First-principles data

r2SCAN predicts that V$_2$AgF$_8$ [P2$_1$/c] has a net magnetization of 0.27 Bohr magnetons per atom.

optB86b-vdW gives Co$_4$AgCu$_3$ [I4/mmm] (+0.8% [001] uniaxial strain) a net magnetization of 0.85 Bohr magnetons per atom.